Calculated properties

r2SCAN run on SnPtO4 (Cmmm), -0.75% biaxial strain in the (100) plane finished: d_max from Pt to its first coordination shell = 2.004 Å, εzz (z normal to the (100) plane) = 0.263 %
r2SCAN run on monoclinic RhPtCa2Si2 (P21/m), +0.75% equibiaxial strain in (001) finished: d_max from Pt to its first coordination shell = 3.181 Å, εzz (z normal to the (001) plane) = -0.513 %